Calculated properties

We ran PBE+D3(BJ) on a two-dimensional crystal of Ga2SeS (R3m, No. 160) (layer count 3) (remark: doubtful) and found that its ionization energy is 5.1 eV.